Calculations on a Ga vacancy near the interface of SiO2 on the polar faces of Al0.25Ga0.75N (Al0.25Ga0.75N side of interface 1 (metal face (0001), against SiO2), 5.8 Å deep, coordinated by 4 N) with TASK (remark: one site in one model; a metastable level in HSE06; the defect moves or rebonds away from this site; includes a wider rearrangement of the stack; not converged with the cell's size; an unsure charge correction; the same calculation in HSE06 missed its lab check) yield an E(+3/+2) − E_V, with E_V of Al0.25Ga0.75N of 1.15 eV.